According to r²SCAN+rVV10, Im3̄m Mo(110)/I4̄2d CuAlS₂(101) (remark: this method failed a lab check: work of separation) has a work of separation of 2.13 J/m^2. According to r²SCAN+rVV10, P63/mmc Hf(0001) on I41/amd TiO2(112) (remark: this method failed a lab check: work of separation) has a work of separation of 3.05 J/m^2. At the r²SCAN+rVV10 level, R3̄m SnSb₂Te₄(0001)/P3₁21 Te(101̄0) shows a work of separation of 0.245 J/m^2, a minimum distance across the interface d_min of 3.50 angstrom and an interface dipole of -0.0314 eV. At the r²SCAN+rVV10 level, Fm3̄m KCl(100)/P3₁21 Te(101̄0) shows a work of separation of 0.204 J/m^2, a minimum distance across the interface d_min of 3.35 angstrom and an interface dipole of -0.396 eV. According to r²SCAN+rVV10, P4/mmm K2PdCl4(111) on P4/mmm K2PtCl4(111) has a work of separation of 0.460 J/m^2, a minimum distance across the interface d_min of 3.18 angstrom and an interface dipole of 0.131 eV. At the r²SCAN+rVV10 level, P6₃mc GaN(101̄0)/R3̄m MgCN₂(011̄2), coincidence cell 2 shows a work of separation of 0.785 J/m^2, a minimum distance across the interface d_min of 2.03 angstrom and an interface dipole of 0.827 eV. At the r²SCAN+rVV10 level, Fm-3m NaF(100) on P4/mmm K2PtCl4(001) shows a work of separation of 0.204 J/m^2, a minimum distance across the interface d_min of 2.62 angstrom and an interface dipole of 1.05 eV. At the r²SCAN+rVV10 level, P42/mnm MgF2(110) on F-43m GaN(110) shows a work of separation of 0.572 J/m^2, a minimum distance across the interface d_min of 1.97 angstrom and an interface dipole of 0.704 eV. At the r²SCAN+rVV10 level, Fm3̄m NaI(100)/Pmn2₁ Cu₃PSe₄(010) shows a work of separation of 0.232 J/m^2, a minimum distance across the interface d_min of 2.72 angstrom and an interface dipole of -0.476 eV. At the r²SCAN+rVV10 level, Fm3̄m Na₂O(111)/I4/mmm Na₂HgO₂(001) shows a work of separation of 0.551 J/m^2, a minimum distance across the interface d_min of 2.31 angstrom and an interface dipole of -0.169 eV. According to r²SCAN+rVV10, Fm3̄m Ag(111)/4H SiC(112̄0), coincidence cell 2 (remark: this method failed a lab check: work of separation) has a work of separation of 1.83 J/m^2. At the r²SCAN+rVV10 level, P6/mmm HfB₂(101̄1)/P6₃/mmc PtSb(101̄1), coincidence cell 3 shows a work of separation of 2.94 J/m^2, a minimum distance across the interface d_min of 2.10 angstrom and a Φ(HfB₂) − Φ(PtSb) of -0.625 eV. According to r²SCAN+rVV10, Pm3̄m KMgF₃(110)/R3̄m RbLaO₂(101̄4) has a work of separation of 0.393 J/m^2, a minimum distance across the interface d_min of 2.60 angstrom and an interface dipole of 1.03 eV. At the r²SCAN+rVV10 level, Pbam PbZrO₃(001)/I4mm Pb₂ZrTiO₆(110) [perovskite (100)] shows a work of separation of 2.25 J/m^2, a minimum distance across the interface d_min of 1.98 angstrom and an interface dipole of -0.139 eV. At the r²SCAN+rVV10 level, Fm3̄m Rb₂Te(111)/P4₂/nmc HfO₂(101) shows a work of separation of 0.436 J/m^2, a minimum distance across the interface d_min of 2.90 angstrom and an interface dipole of -2.22 eV. At the r²SCAN+rVV10 level, Fm3̄m NaBr(100)/P4₂/mmc PtS(112), coincidence cell 2 shows a work of separation of 0.514 J/m^2, a minimum distance across the interface d_min of 2.64 angstrom and an interface dipole of -1.24 eV.